First-principles data

| Compound | Space group | System | Theory | Result |
|---|---|---|---|---|
| GaN (gallium mononitride) | - | point defect B(Ga), on 1 of 18 sublattice sites | DFT-PBEsol | substitution energy 0.22 eV |
| AlP (aluminum monophosphide) | Imm2 | point defect Ge(P), +0.8% biaxial strain in the (110) plane, 1/16 doping | DFT-PBE | lattice constant a 3.894 Å; lattice constant b 3.924 Å; lattice constant c 5.550 Å; mean distance from the doped site to its 4 nearest neighbours 2.460 Å; change in volume per atom 0.504 % |
| Zn4Si3GeN8 | P1 | - | DFT-PBE | formation energy -0.52 eV per atom |
| Hf3CN2 | I4/mmm | neutral point defect V(Hf) (next to 4 C and 2 N), 30-atom cell, chemical potentials of the pure elements | MACE-MPA-0 (machine-learned potential) | formation energy 4.97 eV |